DFT results

silicon monovacancy near the interface of SiO₂ with the (111) face of silicon, 8.0 Å on the Si side of interface 1, site bonded to 4 Si atoms | HISS (remark: one site in one model; the same calculation in HSE06 missed its lab check) | thermodynamic charge-state transition energy (+1/0) from the top of the silicon valence band 0.31 eV | thermodynamic charge-state transition energy (0/-2) from the top of the silicon valence band 1.12 eV
O vacancy near the interface of HfO2/SiO2 on Si(001) (model 2), 0.3 Å deep in a-HfO₂, measured from interface 3, the 2nd SiO₂/HfO₂ interface, 3-fold Hf-coordinated site | r2SCAN (remark: one site in one model; one charge is only metastable; the defect moves or rebonds away from this site; not converged with the cell's size; a lower structure may be missing; the same calculation in HSE06 missed its lab check) | thermodynamic charge-state transition energy (+2/+1) from the top of the silicon valence band 2.84 eV